Calculated properties

| formula | space group | theory | electronic DOS at the Fermi energy [per eV per atom] |
|---|---|---|---|
| Th2CP | R-3m | r2SCAN meta-GGA | 0.41 |
| MgNi2Si | P63/mmc | r2SCAN meta-GGA | 0.54 |
| DyAu2Al2 | P4/nmm | r2SCAN meta-GGA | 0.40 |
| Hf2Mn2In | Cmmm | r2SCAN meta-GGA | 0.69 |